Q: What does r2SCAN+rVV10 give for the etch reaction InF3(s) + iPrOH(g) → InF2(OiPr)(g) + HF(g) of InF3(s) [R-3c]?
A: The total reaction energy per atom removed is 3.80 eV.

Q: What does r2SCAN meta-GGA give for TaAl3 [I4/mmm] (D022 structure, in shear on (001) along [110], other stresses relaxed) (remark: past the first instability in r2SCAN)?
A: The effective elastic constant of the slowest sound wave at shear strain γ = 21% is 12.7 GPa.

Task: estimate the HSE06 hybrid DFT result for a nearest-neighbor Ti_{Mg}–Li_{Mg} pair in periclase (magnesium oxide) (charge 0, spin 1/2, about Cs symmetry, nucleus: O with 1 Ti at 2.05 Å, 4 Mg at 2.06 to 2.11 Å and 1 Li at 2.21 Å, 2.05 Å from the atom with the most spin).
Answer: smallest-magnitude principal value of the ¹⁷O hyperfine tensor 5.37 MHz, oxygen-17 hyperfine interaction tensor eigenvalue with the middle absolute value 6.29 MHz, largest-magnitude principal value of the ¹⁷O hyperfine tensor -8.07 MHz and core-polarization contribution to the ¹⁷O isotropic hyperfine coupling constant 2.17 MHz

Q: What does RPBE//rev-vdW-DF2 give for the dissociation of SiH4* into SiH3* and H* on the Si-terminated Mo3Si(110) surface precovered with 8.9 Si atoms/nm² (1.35 nm² cell) (remark: it binds differently on the clean surface)?
A: The ΔE_TS relative to the clean surface (gas-phase reference for both) is 1.28 eV.

Q: What does DFT (PBEsol) give for a single Y adatom on Pt(100) (remark: the same calculation in r2SCAN+rVV10 missed its lab check on metal adatoms)?
A: The E_ads (vs. isolated atom, negative = bound) is -8.356 eV.

Q: What does HSE06 hybrid DFT give for a nearest-neighbor N_{i}–Ta_{Hf} pair in monoclinic hafnium oxide (charge -3, spin 1/2, about C1 symmetry, nucleus: Hf with 7 O at 2.06 to 2.20 Å, 3.38 Å from the atom with the most spin) (remark: hardly checked against measurements for such a metal; the isotropic part lacks core polarization)?
A: The smallest-magnitude principal value of the ¹⁷⁷Hf hyperfine tensor is 8.81 MHz, the ¹⁷⁷Hf HFC principal value A_ii (second largest in magnitude) is 9.58 MHz and the ¹⁷⁷Hf principal hyperfine coupling constant (largest in magnitude) is 10.5 MHz.

Task: estimate the ωB97X-D3(BJ) result for the gas-phase reaction MoH2Cp2 + cyclo[NHSiH2NHSiH2] → MoH(NHSiH2NHSiH3)Cp2 (second reactant: a molecular model of a silazane ring of two Si; surface modeled: silicon nitride).
Answer: separation in the product of the molybdenum and hydrogen atoms whose bond was cleaved 4.41 Å, Mayer bond order of the broken Mo-H bond in the product 0.00, d(Mo–N) of the new bond in the product 2.09 Å, MBO(Mo–N) for the new bond in the product 0.77, d(Si–H) of the new bond in the product 1.48 Å and MBO(Si–H) for the new bond in the product 0.95

Q: What does G0W0@ωB97X-D3(BJ)//ωB97X-D3(BJ) give for gaseous SnH(OMe) (name: hydrido(methoxo)tin) (remark: not checked against measurements)?
A: The IE of occupied level 2, numbered from the top with degenerate levels merged is 10.5 eV, the IE of occupied level 3, numbered from the top with degenerate levels merged is 13.5 eV, the IE of occupied level 4, numbered from the top with degenerate levels merged is 14.9 eV, the IE of occupied level 5, numbered from the top with degenerate levels merged is 15.1 eV, the IE of occupied level 6, numbered from the top with degenerate levels merged is 16.5 eV and the IE of occupied level 7, numbered from the top with degenerate levels merged is 21.8 eV.

Task: estimate the ωB97X-D3(BJ) result for the protolytic elimination of HBr from TiBr2Cl2 + HCl to form TiBrCl3 in the gas phase.
Answer: entropy of activation at 298 K with respect to the free reactants (singlet channel, 1 bar standard state) -138.1 J/(mol K) and vibrational zero-point component of Δ‡H on the singlet PES referenced to the separated reactants -3.8 kJ/mol

Task: estimate the r2SCAN+rVV10 result for Ge/Ce co-doped tetragonal ZrO2 (P42/nmc) with 3.12% Ge and 3.12% Ce on the cation sites (stress-free, one quasi-random Zr30GeCeO64 cell).
Answer: cell volume per cation 33.68 Å³

Q: What does LAK ΔSCF on r2SCAN geometries give for a Zn atom (with a share of the trapped electrons; neighbours O at 1.87, 1.89 and 1.89 Å; nearest metal Zn at 2.91 Å; 2.4 Å from the defect) at an O vacancy (charge 0; the missing O was bonded to 2 In and 2 Zn; nearest metals In at 1.5 Å, Zn at 1.9 Å, Zn at 2.4 Å, In at 2.5 Å and Zn at 2.9 Å) in indium zinc oxide (amorphous, 1 In per 2 Zn) (remark: not checked against measurements; a learned potential made the glass; includes a lasting rearrangement of the glass)?
A: The Zn 2p XPS binding energy shift vs. the mean over Zn atoms in the defect-free film is 0.13 eV.

Q: What does ωB97M-V/SMD//B3LYP-D4 with no outer waters give for the aqueous conversion of [In(CH2N5)2(OH)(H2O)3] (distorted octahedral, singlet, ligand bound by 2 ring N) to [In(CH2N5)(CH3N5)(OH)2(H2O)2] (octahedral, singlet, ligand bound by 2 ring N, protonated at ring N) (balanced by liquid water; ligand, in any protonation state: 5-aminotetrazolate) (remark: not checked against measurements)?
A: The standard ΔG at 25 °C is -1.2 kJ/mol.

Task: estimate the B3LYP-D4/C-PCM result for the third transition state in the aqueous cleavage of the Si-N bond of Si(NH2)2(OH)-NHSiH3 (a cluster model of silicon nitride) by water (1 further explicit water, in pure water, associative path; at this point: H transfer).
Answer: Si–N(leaving group) distance 2.004 Å and magnitude of the unstable-mode frequency 561 1/cm

Task: estimate the r2SCAN meta-GGA result for an O atom (bonded to 2 Ga and 1 Zn; 2.61 Å from the defect) at interstitial H (charge -1; as H on metal; nearest metals Ga at 1.5 Å, Zn at 2.1 Å, Ga at 2.5 Å, Ga at 2.8 Å and Ga at 2.9 Å) in gallium zinc oxide (amorphous, 5 Ga per 1 Zn) (remark: not checked against measurements; a learned potential made the glass; usually not the lowest form at this charge; without the cell's charged background, about 0.2 eV higher per unit of positive charge; with the core hole its sign may differ).
Answer: initial-state ΔBE(O 1s) vs. the O mean in the defect-free film -0.50 eV and initial-state O 1s core-level binding energy shift relative to the same atom in the defect-free structure 0.05 eV

Q: What does ωB97M-V//ωB97X-D3(BJ) give for the homogeneous gas-phase silylation step CuI + Si2Cl6 → Cu(SiCl3) + SiCl3I?
A: The Eckart tunneling correction factor for the highest transition state at 100 °C is 1, the Eckart tunneling correction factor for the highest transition state at 200 °C is 1, the Eckart tunneling correction factor for the highest transition state at 300 °C is 1 and the Eckart tunneling correction factor for the highest transition state at 400 °C is 1.

Task: estimate the HSE06 hybrid DFT result for B on Ga's site next to interstitial H in zinc-blende GaAs [F-43m] (charge 0, spin 1/2, about C3v symmetry).
Answer: total arsenic spin population 0.68 electrons, total boron spin population 0.11 electrons, total gallium spin population 0.09 electrons and total hydrogen spin population 0.12 electrons

Task: estimate the LAK on r2SCAN+rVV10 geometries result for Re-doped 2H-MoS2 (P63/mmc) with 4.17% of Mo sites substituted (7.7×10²⁰ cm⁻³) (bulk layered crystal, periodic array of neutral dopants, at the undoped r2SCAN+rVV10 lattice, no spin-orbit coupling) (remark: the same calculation in HSE06 missed its lab check).
Answer: free-carrier optical mass for light polarised along c (rigid-band host, equal electron concentration) 1.13 m_e and conductivity effective mass perpendicular to c (pristine host, rigid-band model, same electron density) 0.622 m_e

Q: What does HSE06 hybrid DFT give for Al on Zr's site next to W on Hf's site in HfZrO4 [Pc] (polar orthorhombic phase, Hf and Zr in alternate (001) planes, charge -1, spin 1, about C1 symmetry, nucleus: Hf with 7 O at 2.05 to 2.24 Å, 3.46 Å from the atom with the most spin)?
A: The Voronoi spin population of the atom is 0.003 electrons and the N_d↑ − N_d↓ in the atom's PAW sphere is 0.002 electrons.

Task: estimate the r2SCAN meta-GGA result for an O atom (bonded to 1 In and 2 Ga; 3.03 Å from the defect) at an O vacancy holding two H (charge 0; as two H on metals; the missing O was bonded to 3 Ga; nearest metals Ga at 1.6 Å, Ga at 2.1 Å, Ga at 2.4 Å, In at 3.3 Å and Ga at 3.4 Å) in indium gallium oxide (amorphous, 1 In per 1 Ga) (remark: not checked against measurements; a learned potential made the glass; includes a lasting rearrangement of the glass; with the core hole its sign may differ).
Answer: initial-state ΔBE(O 1s) vs. the O mean in the defect-free film -0.04 eV and initial-state O 1s core-level binding energy shift relative to the same atom in the defect-free structure -0.14 eV

Task: estimate the HSE06 hybrid DFT result for Fe on Ga's site in CuAu-I ordered InGaAs2 [P-4m2] (an ordered alloy, in its lowest form at each charge) (remark: not checked against measurements).
Answer: minimum principal component of the elastic dipole tensor for q = 0 (positive = expansive) -0.9 eV, intermediate eigenvalue of the elastic dipole tensor in charge state 0 (positive for lattice expansion) -0.1 eV and highest principal component of the elastic dipole tensor, P_max (charge state 0, positive for expansion of the host) -0.1 eV

Q: What does r2SCAN meta-GGA give for Bi interstitial in hydrogenated amorphous silicon nitride (a-SiN:H, 20 at.% H) (mean over cells' lowest sites) (remark: not checked against measurements; the glass is a bond-switching model; the guest binds to a flaw of the glass in some cells)?
A: The (2+/3+) defect level above the top of the valence band is 0.41 eV, the (+/2+) defect level above the top of the valence band is 0.95 eV, the (0/+) defect level above the top of the valence band is 1.53 eV and the (−/0) defect level above the top of the valence band is 2.21 eV.

Q: What does r2SCAN+rVV10 give for the band of the wag of CH2 bonded to two C (mixed with the bend of CH bonded to two C and Ru; the higher in wavenumber of 2 such; one mode per cell) at the reacting site after the step Ru(chd)(CO)3 → Ru(chd)(CO)2* + CO (chd = 1,3-cyclohexadiene) on β-Si3N4(0001) with 6.0 NH2 and 6.0 NH per nm² (1.5 nm² cell) (remark: not checked against measurements; the product may have lower forms)?
A: The surface-normal component of the infrared intensity per cell is 0.0 km/mol.

Q: What does B3LYP-D4/C-PCM give for the second intermediate in the aqueous cleavage of the Si-O bond of Si(OH)3-OAs(OH)2 (a cluster model of arsenic-doped oxide) by HF2⁻ with NH4⁺ (3 further explicit waters, etchant at 1 mol/L, its parts already together, associative path; at this point: adduct)?
A: The Si–O(leaving group) distance is 1.830 Å, the new Si–F bond length is 1.711 Å and the angle θ between the newly formed bond and the bond to the leaving group (LG) is 179 deg.

Task: estimate the rev-vdW-DF2 result for the reaction Ti(CH3)2(Cp)* → Ti(CH3)2* + (Cp)* on Si/Ti-terminated C54-TiSi2(131) (axes a < b < c) (remark: this method puts whole depositions too far uphill).
Answer: ΔE of reaction with adsorbates at infinite separation -0.48 eV

Task: estimate the r2SCAN meta-GGA result for a Zn atom (bonded to 4 O; 3.90 Å from the defect) at an O vacancy holding two H (charge 0; as two H on metals; the missing O was bonded to 4 Zn; nearest metals Zn at 1.7 Å, Zn at 2.0 Å, Zn at 2.5 Å, Zn at 3.1 Å and Zn at 3.4 Å) in indium zinc oxide (amorphous, 1 In per 3 Zn) (remark: such values missed their lab check; a learned potential made the glass; includes a lasting rearrangement of the glass).
Answer: C_Q(⁶⁷Zn) -23.6 MHz and quadrupolar asymmetry 0.12

Task: estimate the LDA on r2SCAN+rVV10 geometries result for FE Hf0.5Zr0.5O2(001) (Pca2_1) between Si-terminated CoSi2(001) plates with no voltage across them (8 cation planes thick, ordered alloy, fluorite-type CoSi2 strained to fit the film, abrupt single-domain model, polarization counted from cubic fluorite, with 1/2 O added and 1/2 H added for each outermost cation at its top interface, at the bottom electrode) (remark: the same calculation in r2SCAN+rVV10 missed its lab check; the electrode is strained by up to 5.1%; an electrode reconstructed; electrons in the film probably pin an interface's barrier; includes any change in the interface's bonding).
Answer: change in electron Schottky barrier height on polarization reversal (P away from minus toward the electrode) -0.21 eV

Task: estimate the optB88-vdW result for HfS2 (hafnium disulfide) [P-3m1] (1T polytype, in shear on (0001) along [2-1-10], other stresses relaxed) (remark: the indices depend on the axes' setting, which may be turned 180° about c from the usual one).
Answer: shear stress based on instantaneous area at a shear strain γ of 1.4% 0.13 GPa, shear stress based on instantaneous area at a shear strain γ of 3.5% 0.30 GPa, shear stress based on instantaneous area at a shear strain γ of 5.2% 0.42 GPa, shear stress based on instantaneous area at a shear strain γ of 6.1% 0.45 GPa, shear stress based on instantaneous area at a shear strain γ of 7% 0.48 GPa and shear stress based on instantaneous area at a shear strain γ of 8.7% 0.50 GPa

Task: estimate the rev-vdW-DF2 result for CH adlayer on Al-terminated NiAl(100) (1.0 nm² cell) (remark: lies above a mixture of thinner and denser layers in rev-vdW-DF2).
Answer: work function at a coverage of 6.0 per nm² 3.73 eV and average Bader charge per adsorbate at a coverage of 6.0 nm⁻² -2.09 e

Task: estimate the RPBE//rev-vdW-DF2 result for the reaction Ru(Me-amd)2(CO)2* → Ru(Me-amd)2(CO)* + CO* on Al-terminated RuAl(100) precovered with 1.9 CH3CH(CH2)CH3 per nm² (1.61 nm² cell, Me-amd: N,N'-dimethylacetamidinate) (remark: the saddle has no imaginary mode on a rigid slab; DFT didn't follow the whole path; it binds differently on the clean surface).
Answer: ΔE_TS relative to the clean surface (gas-phase reference for both) 0.06 eV

Q: What does r2SCAN ΔSCF on r2SCAN+rVV10 geometries give for a Ge atom (in Cl2Ge; bonded to 2 Cl, and to Ge of the surface) of reacted GeCl4 (split into Cl2Ge (on Ge) and 2 × Cl (on Ge)) on Ge(100)-p(2×2) (clean, buckled dimers) (coverage 0.78 per nm²) (remark: its lab check passed, but had no case like this; a 3p hole stands in for the 3d one; other products may be lower)?
A: The initial-state contribution to the Ge 3d5/2 core-level shift relative to the substrate peak is 0.90 eV.

Q: What does RPBE on rescaled rev-vdW-DF2 geometries give for Pd in place of one Al atom in the top plane of the Al-terminated θ-CuAl2(001) surface (Pd relaxes off the site) (remark: the same calculation in rev-vdW-DF2 missed its lab check on pure metals)?
A: The ΔE_sub (Pd from Pd(s), Al to Al(s)) is -0.87 eV and the segregation energy relative to the equivalent site 4.7 Å below the surface (negative if this site is favored) is -0.06 eV.

Task: estimate the PBEsol on HSE06 geometries result for Mg on Ga's site next to Mg on Ga's site in wurtzite GaN [P63mc] (charge -1, spin 1/2, about Cs symmetry, nucleus: Ga with 4 N at 1.93 to 1.96 Å, 4.96 Å from the atom with the most spin, mean of 2 alike) (remark: the isotropic part lacks core polarization).
Answer: ⁶⁹Ga isotropic hyperfine coupling -10.4 MHz and b(⁶⁹Ga) (axial hf term, A∥ = a + 2b) 1.80 MHz